With r²SCAN, we obtain for Ni5V4 in No. 139 (no spin) an enthalpy of formation of -0.12 eV per atom.

Calculations on AlIn2N3 in No. 36 with r²SCAN yield an enthalpy of formation of -0.60 eV per atom.

Calculations on ZnZr in No. 221 with r²SCAN yield an enthalpy of formation of -0.33 eV per atom.

With r2SCAN+rVV10, we obtain for ScIn2Se4 in R-3m an enthalpy of formation of -1.03 eV per atom.

Calculations on cubic Laves phase Ni2Gd with r²SCAN yield an enthalpy of formation of -0.33 eV per atom.

Calculations on BiPd2Nd5 in No. 140 with r²SCAN yield an enthalpy of formation of -0.72 eV per atom.

Calculations on Mn2SmGe2 in No. 139 with r²SCAN yield an enthalpy of formation of -0.62 eV per atom.

Calculations on HgCuAgGeS4 in No. 82 with r²SCAN yield an enthalpy of formation of -0.34 eV per atom.

With r²SCAN, we obtain for GaIrMg2 in No. 225 an enthalpy of formation of -0.26 eV per atom.

Calculations on Cu2MgSiS4 in Pmn21 with HSEsol yield an enthalpy of formation of -0.88 eV per atom.

With optB86b-vdW, we obtain for Sb4Te3S3 in No. 8 an enthalpy of formation of -0.20 eV per atom.

Calculations on InNi6Te2 in No. 107 with LDA yield an enthalpy of formation of -0.17 eV per atom.

With r²SCAN, we obtain for Sn4Cu4Dy3 in No. 71 an enthalpy of formation of -0.57 eV per atom.

Calculations on Pt4Te3I4 in No. 2 with HSE06+D3 yield an enthalpy of formation of -0.26 eV per atom.

Calculations on Sn4Au5 in No. 12 (no spin) with r2SCAN+rVV10 yield an enthalpy of formation of -0.06 eV per atom.

With B3LYP, we obtain for scheelite-type BaWO4 in I41/a an enthalpy of formation of -2.91 eV per atom. When BaWO4 (I41/a) is measured, the formation enthalpy is -1703 kJ/mol (298 K).

With HSEsol, we obtain for ScGaO3 in C2/m an enthalpy of formation of -2.94 eV per atom.

With r2SCAN+rVV10, we obtain for NASICON-type PbTi4P6O24 an enthalpy of formation of -2.75 eV per atom.

Calculations on AuY5Te4 in No. 2 with r²SCAN yield an enthalpy of formation of -1.47 eV per atom.

With r²SCAN, we obtain for antifluorite potassium oxide in No. 225 an enthalpy of formation of -1.17 eV per atom. In experiments on it, the formation enthalpy is -361.5 kJ/mol (298 K).

Calculations on Mo8Eu4CaCs3O32 in No. 1 with r²SCAN yield an enthalpy of formation of -2.55 eV per atom.

Calculations on V3CaO6 in No. 71 with r²SCAN yield an enthalpy of formation of -2.74 eV per atom.

With r²SCAN, we obtain for RhCrAs in No. 189 an enthalpy of formation of -0.43 eV per atom.

With r²SCAN, we obtain for IrNi2 in No. 139 an enthalpy of formation of 0.06 eV per atom.